Sc2Ti2O7 (space group C2/c), (221) surface by r2SCAN+U+rVV10 → ionization potential 6.81 eV
AgZn$_2$BO$_4$ (space group Pmn2$_1$, #31), (0 1 0) facet by r²SCAN → ionization potential 5.60 eV
Ca3Ti2O7 (space group Cmc21), (100) surface by r²SCAN → ionization potential 4.61 eV
Sc$_3$In$_5$O$_{12}$ (space group Ia-3d, #230), (1 1 0) facet by r²SCAN → ionization potential 6.67 eV
SrSi$_2$B$_2$O$_8$ (space group Pnma, #62), (1 0 0) facet by r²SCAN → ionization potential 7.05 eV
Cs2BeO2 (space group P21/c), (011) surface by r2SCAN+rVV10 → ionization potential 2.53 eV
BaMnTe$_2$ (space group Pnma, #62), (1 0 1) facet by r2SCAN+rVV10 → ionization potential 4.80 eV
brannerite-type ZnV$_2$O$_6$, (2 0 1) facet by r²SCAN → ionization potential 8.52 eV